DFT (LDA) run on Ce-alloyed polar Pca2₁ ZrO2 with Ce on 6.25% of cation sites, film orientation (001), biaxial strain +3%, alloy model: one Zr30Ce2O64 SQS, domain state: single, tensor axes: 1 = long axis, 3 = P direction from the fluorite reference (remark: not checked against measurements) finished: elastic stiffness constant C11 = 233 GPa, elastic stiffness constant C22 = 344 GPa, elastic stiffness constant C33 = 315 GPa, elastic stiffness constant C23 = 107 GPa, elastic stiffness constant C13 = 75 GPa, elastic stiffness constant C12 = 66 GPa
DFT-r2SCAN run on wurtzite zinc monoxide (space group #186), complex of H at an interstitial site and a N-on-O substitution, charge 0, Cs symmetry, local vibrational mode: the 2nd highest of 3, a bend or wag of H across its bond to N finished: harmonic frequency ω = 814 1/cm, harmonic frequency with the defect's H replaced by D = 607 1/cm, harmonic vibrational frequency with the defect's ¹⁴N replaced by ¹⁵N = 813 1/cm
DFT-r2SCAN run on amorphous indium zinc oxide with an atomic In:Zn ratio of 1:3, In atom (bonded to 5 O; to 6 O without the defect; 2.69 Å from the defect) at an O vacancy (charge 0; the missing O was bonded to 2 In and 2 Zn; nearest metals In at 1.4 Å, Zn at 2.1 Å, In at 2.7 Å, Zn at 3.2 Å and Zn at 3.3 Å) (remark: such values missed their lab check, which had only other elements; a learned potential made the glass; includes a lasting rearrangement of the glass) finished: C_Q(¹¹⁵In) = -161 MHz, EFG tensor asymmetry = 0.41
DFT-r2SCAN run on monoclinic hafnium(IV) oxide (space group #14), Ir at an interstitial site, overall spin moment 1 μB when the defect charge is 0, 0 μB when it is -1, metastable arrangement when it is -1 (remark: one charge is never the lowest (negative U); such barriers missed their lab check, and real ones can be far lower) finished: Marcus electron-capture barrier, q = 0 = 0.01 eV